Simulation summary

gaseous GeMe2(CF3) (name: dimethyl(trifluoromethyl)germanium) was studied in binary-encounter-Bethe (BEB) theory on G0W0 levels//ωB97X-D3(BJ) (remark: not checked against measurements), where its peak position of the electron-impact ionization cross section equals 86 eV. Within HSE06, diffusion of the O$_{N}$-V$_{N}$ complex in B1 N1 (F$\bar{4}$3m) (path: the lowest for long-range travel, charge +2) (remark: the pair may not be bound; a rival form or path lies close; not checked against measurements) is found to have a lowest principal value of the elastic dipole difference, saddle point minus orientation-averaged ground state (positive = expansive) of -11.4 eV, a second-largest eigenvalue of the migration dipole tensor P$_{sad}$ − ⟨P$_{gs}$⟩, ground state averaged over its orientations, positive sign for dilation of 17.8 eV and a maximum eigenvalue of the elastic dipole difference P$_{saddle}$ − ⟨P$_{gs}$⟩, with ⟨ ⟩ the average over orientations (positive = expansive) of 33.5 eV. Within HSE06 ΔSCF, an N atom (bonded to 3 Si at 1.75 to 1.86 Å; 3.3 Å from the defect's centre; 2.8 Å into the amorphous Si3N4 from the interface at the N face (000-1) of GaN) at interstitial H (charge +1; 0.2 Å into the amorphous Si3N4 from the interface at the N face (000-1) of GaN) in a stack of Si$_{3}$N$_{4}$/GaN (polar faces) (remark: atoms' shifts narrowly missed their lab check; one small model of the interface; includes this model's interface dipole) is found to have a N 1s BE shift (reference: mean line position inside defect-free GaN) of 0.93 eV. the protonolysis reaction Ta(NH$_{2}$)I$_{4}$(g) + NH$_{3}$(g) → Ta(NH$_{2}$)$_{2}$I$_{3}$(g) + HI(g) was studied in PW6B95-D3(BJ)//ωB97X-D3(BJ) (remark: the same calculation in ωB97M-V missed its lab check on activation energies), where its enthalpy of the singlet transition state for step 2 of 2 relative to the separated reactants at 298 K equals 28.0 kJ/mol. Within rev-vdW-DF2, Si/1T-SnS$_{2}$ monolayer (single adatom) (remark: not checked against measurements) is found to have an adsorption energy relative to the free atom (negative = bound) of -3.254 eV. Within RPBE, Si diffusion along the Σ13 (31-40)[0001] symmetric tilt grain boundary in hcp Ru (remark: the same calculation in r2SCAN missed its lab check) is found to have a segregation energy relative to the most stable site in bulk Ru (negative = favourable) of -1.36 eV. Within LAK on r2SCAN geometries, a Ga atom (bonded to 4 O; 3.04 Å from the defect) at an O vacancy holding one H (charge -1; as H on metal; the missing O was bonded to 4 Zn; nearest metals Zn at 1.6 Å, Zn at 1.8 Å, Zn at 1.8 Å, Zn at 2.5 Å and Zn at 3.4 Å) in amorphous Ga-Zn-O with Ga:Zn = 1:5 (remark: such values missed their lab check; a learned potential made the glass; metals trap two of the electrons, and in HSE06 such forms are almost never as stable as charge +1) is found to have a ⁷¹Ga quadrupolar coupling constant C_Q of 18.1 MHz. Within LAK with a full core hole on r2SCAN geometries, an O atom (neighbours In at 2.06 Å (which has 6 O), In at 2.07 Å (6 O), In at 2.20 Å (6 O)) in amorphous In-Zn-O with In:Zn = 5:1 (quenched, defect-free, sample ID 3, 1 eV broadening applied, energy calibrant: measured ZnO peak) (remark: such values missed their lab check; a learned potential made the glass) is found to have an O K-edge XANES onset energy at σ = 0.25 Mb of 531.32 eV, an O K-edge XAS intensity-weighted average energy (IWAE, 528–548 eV) of 538.25 eV, an O K-edge XANES peak energy (peak 1 of 2) of 533.1 eV and an O K-edge NEXAFS peak energy (2nd peak out of 2) of 536.3 eV.